First-principles data

Task: estimate the r²SCAN result for an O atom (bonded to 2 In and 1 Ga at 1.88 to 2.16 Å) in amorphous InGaZnO4 of low density (5.53 g/cm³) (defect-free, quenched sample 3) (remark: such values missed their lab check; a learned potential made the glass).
Answer: oxygen-17 quadrupolar coupling C_Q 4.79 MHz and electric-field-gradient (EFG) asymmetry η 0.27